formula & symmetry & system & method & mean outward shift of the defect site's first shell of neighbours [Å] & largest shift of a host atom [Å] \\
\hline
GaCo3Mg2 & R-3m, #166 & neutral antisite Mg on the Ga sublattice (MgGa), 24-atom cell & r²SCAN & 0.046 & 0.060 \\
KCrC4H4O10 & C2/m & neutral O vacancy (site 1 of 3), 40-atom cell & HSE06 & -0.639 & 0.690 \\
Ba8Rh3Ag & R-3m & neutral Rh vacancy, 24-atom cell & r²SCAN & 0.169 & 0.190 \\
ZnMgSiO4 & C2/m, #12 & neutral Si vacancy (VSi), 28-atom cell & r²SCAN & 0.294 & 0.397 \\
ScGaAl6N8 & Pm & neutral N vacancy (site 2 of 8), 32-atom cell & r²SCAN & -0.085 & 0.190 \\
Mo2P3As & Cm, #8 & neutral antisite As on the P sublattice (AsP) (next to 1 As and 4 Mo), 36-atom cell & r²SCAN & 0.052 & 0.129 \\
WNbTa6C8 & Immm, #71 & neutral Ta vacancy (VTa) (site 1 of 3), 32-atom cell & r²SCAN & 0.003 & 0.139 \\
W14TiHf & Cmmm, #65 & neutral antisite Hf on the W sublattice (HfW) (site 1 of 6), 32-atom cell & r²SCAN & 0.037 & 0.037 \\